Simulation summary

| Crystal | System | Functional | Remark | Equilibrium charge state (E<sub>F</sub> at the VBM of bixbyite-phase In<sub>2</sub>O<sub>3</sub>) [e] | Stable charge state with the Fermi level at the conduction band minimum of bixbyite In<sub>2</sub>O<sub>3</sub> [e] |
|---|---|---|---|---|---|
| V_O + 2H near the interface of a-Al<sub>2</sub>O<sub>3</sub> on bixbyite In<sub>2</sub>O<sub>3</sub>(001) | distance from interface 1 into the amorphous Al<sub>2</sub>O<sub>3</sub>: 5.2 Å | TASK | one site in one model; shallow levels aren't counted; the passivant doesn't stay bonded at the defect; includes a wider rearrangement of the stack | 4 | 2 |